Computed values

Compound & Space group & Case & Functional & Relaxation volume V$_{rel}$ calculated with a supercell of 216 lattice sites [Å^3] & Separation between the defect atom and its nearest Al neighbour [Å] & Cl defect-atom offset from the site center, Δr [Å] & Bader charge on the Cl point-defect atom [e] \\
\hline
cubic RuAl & Pm$\bar{3}$m, #221 & Cl substitutional on Ru & DFT-r2SCAN & 8.2 & 2.36 & 0.55 & -0.89 \\